r2SCAN with half a core hole run on amorphous indium gallium zinc oxide with an atomic ratio of In:Ga:Zn = 1:2:1, O atom (of a hydroxyl; neighbours Ga at 1.99 Å (which has 5 O), Zn at 2.25 Å (4 O), In at 2.28 Å (6 O); H at 1.003 Å; 1.0 Å from the defect) at interstitial H (charge +1; as a hydroxyl; nearest metals Zn at 2.3 Å, In at 2.4 Å, Ga at 2.6 Å, In at 2.6 Å and Ga at 2.8 Å) (remark: such values missed their lab check; a learned potential made the glass) finished: O K-edge XAS onset shift vs. the same atom in the defect-free structure = 1.58 eV, O K-edge XAS spectral centroid relative to that of the same atom in the absence of the defect = 1.15 eV
DFT-r2SCAN run on cubic rocksalt (B1) AlN with indium and lanthanum substituting 8.33% and 8.33% of the cations, respectively, zero external stress, random alloy modelled by one Al₄₀In₄La₄N₄₈ SQS (remark: the same calculation in r2SCAN+rVV10 missed its lab check) finished: energy above the wurtzite phase = 539.7 meV per formula unit
DFT-r2SCAN run on a-In-Ga-Mg-O (In:Ga:Mg = 1:1:1) containing an H_i defect, charge +1, as a hydroxyl whose O is bonded to Mg at 2.18 Å, Mg at 2.25 Å, In at 2.26 Å, In at 2.45 Å, with the next O 1.72 Å from H (remark: a learned potential made the glass; this method's wavenumbers just missed their lab check) finished: harmonic O-H stretching frequency = 3306 1/cm, bond length d(O-H) = 0.987 Å, Bader net charge on hydrogen = 0.60 e
r2SCAN+rVV10 run on amorphous-phase SnO₂, one He atom, at one cell's bottleneck, in a ring of 5 Sn and 5 O atoms, centred 1.44 Å from the nearest atom of the undisturbed glass, closest contact He to O 1.98 Å (remark: a learned potential made the glass) finished: hop distance over the barrier = 4.1 Å, Δr_max of the glass atoms (initial to final state of the jump) = 0.2 Å, E_m of that single hop from its higher-energy site (coarser settings) = 1.01 eV, ΔE‡ for that one hop from the deeper to the shallower site (coarser settings) = 1.33 eV